Simulation summary

Formula & Space group & Case & Theory & Remark & Result & experiment \\
\hline
Np4AsP3 & Im-3m & - & HSE06 & - & D(E) averaged from about 0.4 eV below to about 0.4 eV above E$_F$ 0.640 states/eV per atom; DOS spin polarization near E$_F$ 77.78 %; largest local spin magnetic moment μ$_{spin}$ 3.574 μB & - \\
InRhBr$_6$ & C2, No. 5 & two-dimensional crystal, 2 layers & sX-LDA & - & calculated bandgap 3.10 eV & - \\
Ce$_3$InC & R$\bar{3}$m, No. 166 & substitutional Ge on the In site, 1 in 7 & r²SCAN & - & D(E) averaged from about 0.4 eV below to about 0.4 eV above E$_F$ 1.176 states/eV per atom; DOS spin polarization near E$_F$ 48.38 %; total spin moment m$_s$ of the cell 16.72 μB; largest local spin magnetic moment μ$_{spin}$ 0.742 μB & - \\
TiTaAl$_4$ & Cmcm, No. 63 & neutral interstitial H atom, 36-atom cell, from the pure elements & r²SCAN & - & formation energy 0.55 eV & - \\
Ca$_2$SnS$_4$ & Pbam, No. 55 & - & LDA & doubtful: it includes the strain energy of another functional's geometry & E$_{form}$ -1.64 eV per atom & - \\
Pb3Sn3S2Se4 & P-3m1 & Bi substituting for Sn (site 1 of 2), 1 in 12 & r²SCAN & - & lattice constant a 4.266 Å; lattice parameter c 21.00 Å; average distance from the dopant site to its 6 nearest neighbors 2.983 Å; lattice volume change on a per-atom basis 0.434 % & - \\
NiAuTe$_4$ & P2/m, No. 10 & substitutional As on the Au site, 1 in 4 & MS1 & doubtful: it includes the strain energy of another functional's geometry & energy of substitution 0.41 eV & - \\
NiAg$_8$ & I4/mmm, No. 139 & (110) surface, 6.0 Å film & PET-OMat-S (machine-learned potential) & - & surface energy per unit area 0.79 J/m2 & - \\
LaPt$_2$SnP & P4/nmm, No. 129 & (110) surface, 4.5 Å film & HISS & doubtful & D(E) averaged from about 0.2 eV below to about 0.2 eV above E$_F$ 0.474 states/eV per atom & - \\
TaPtCuZn & F$\bar{4}$3m, No. 216 & substitutional Ni on the Pt site, 1 in 8 & r2SCAN+rVV10 & - & D(E) averaged from about 0.4 eV below to about 0.4 eV above E$_F$ 0.369 states/eV per atom & - \\
Na2ZnGe2Se6 & Fmmm & In substituting for Zn, 1 in 4 & SOGGA & - & calculated largest spacing between adjacent energy levels near the Fermi level 1.143 eV; calculated highest occupied to lowest unoccupied eigenvalue gap 0.000 eV & undoped Na2ZnGe2Se6 (tetragonal): band gap 2.36 eV \\
TiTe & Pnma, No. 62 & (010) surface, 11.0 Å film & HISS+SOC & doubtful & calculated bandgap 0.61 eV & - \\
InGa3TeSe2S & Pm & - & rev-vdW-DF2 & - & m$_h$* (harmonic average over directions) 0.177 m_0; formation energy referenced to the P2/m phases of Ga$_4$TeSe$_2$S and In$_4$TeSe$_2$S 17.82 meV atom⁻¹ & - \\
Ba$_2$Ge$_6$Te$_7$Se & Cm, No. 8 & - & r²SCAN & - & calculated bandgap 0.71 eV & - \\
In$_2$Al$_6$AsSb$_7$ & P3m1, No. 156 & substitutional Ge on the In site (next to 3 As and 1 Sb), 1 in 6 & PBEsol & doubtful & total spin moment m$_s$ of the cell 0.186 μB; largest local spin magnetic moment μ$_{spin}$ 0.020 μB & - \\
monoclinic AlNbO4 & C2/m & Hf substituting for Al, 25% Hf & HSE06 & - & calculated largest spacing between adjacent energy levels near the Fermi level 3.785 eV; calculated highest occupied to lowest unoccupied eigenvalue gap 0.872 eV; total spin moment m$_s$ of the cell 1 μB; largest local spin magnetic moment μ$_{spin}$ 0.692 μB & - \\
CsCrTe$_2$ & R3m, No. 160 & neutral Cs-site vacancy, 28-atom cell, from the pure elements & MACE-MPA-0 (machine-learned potential) & - & formation energy 0.91 eV & - \\
Sr$_2$CoCuP$_2$ & P$\bar{6}$m2, No. 187 & (11$\bar{2}$0) surface, 5.9 Å film & HSE06 & - & conduction band minimum below the vacuum level 2.80 eV & - \\
Cs$_5$HF$_4$ & I4/m, No. 87 & - & PET-MAD-S 1.6 (machine-learned potential) & - & bulk modulus B$_0$ 20 GPa & - \\
HfWSi$_2$C$_4$ & Cm, No. 8 & - & PBEsol & - & cell volume per atom 12.2 Å³/atom & - \\
Mo$_2$N$_3$ & Cm, No. 8 & (010) surface, 4.3 Å film & HSE06 & - & conduction band minimum below the vacuum level 3.63 eV & - \\
BaNiCu$_2$ & R$\bar{3}$m, No. 166 & (11$\bar{2}$0) surface, 8.3 Å film & BLYP & doubtful: it includes the strain energy of another functional's geometry & surface energy per unit area 0.81 J/m2 & - \\
MnFe$_4$Al$_3$ & P4/mmm, No. 123 & - & PBEsol & doubtful & D(E) averaged from about 0.2 eV below to about 0.2 eV above E$_F$ 1.047 states/eV per atom; DOS spin polarization near E$_F$ -6.68 % & - \\
MnTiVS$_4$ & Cm, No. 8 & - & r²SCAN & doubtful & cell volume per atom 18.0 Å³/atom & - \\
YHfN2 & R-3m & (11-20) surface, 9.8 Å film & HSE06 & - & calculated bandgap 0.00 eV & - \\
Rh$_3$CoAl$_4$ & P4/mmm, No. 123 & - & LDA (VWN) & - & D(E) averaged from about 0.4 eV below to about 0.4 eV above E$_F$ 0.346 states/eV per atom; largest local spin magnetic moment μ$_{spin}$ 0.001 μB & - \\
Hf$_6$ZrTiN$_2$ & Fm$\bar{3}$m, No. 225 & - & PBEsol & - & cell volume per atom 17.5 Å³/atom & - \\
TiCoAl$_2$ & - & thin (11$\bar{2}$0)-oriented layer, about 8 Å thick (on the ordered crystal's own axes), with Ga for the outermost Al & PBEsol & - & vacuum work function 3.87 eV & - \\
Zn$_6$Se$_5$Te & P31m, No. 157 & - & HSE06 & - & calculated bandgap 2.24 eV & - \\
ScIn5N6 & P31m & C substituting for N (site 2 of 3), 1 in 18 & PBEsol & - & energy of substitution 3.71 eV & - \\
MgBeCd$_4$Zn$_2$Te$_8$ & Cm, No. 8 & - & optPBE-vdW & doubtful: it includes the strain energy of another functional's geometry & formation energy referenced to the P3m1 phases of MgCd$_2$ZnTe$_4$ and BeCd$_2$ZnTe$_4$ -3.537 meV atom⁻¹ & - \\
Ga6AlAs5Sb2 & I-4m2 & neutral As vacancy (site 3 of 3), 28-atom cell, from the pure elements & SevenNet-l3i5 (machine-learned potential) & - & formation energy 2.49 eV & - \\